Simulation summary

the CH₂C + O → CHC + OH reaction with all species adsorbed on Ir(211) was studied in r2SCAN+rVV10//rev-vdW-DF2 (remark: not checked against measurements), where its reaction energy relative to isolated adsorbed species, without coadsorbate interactions equals -0.44 eV.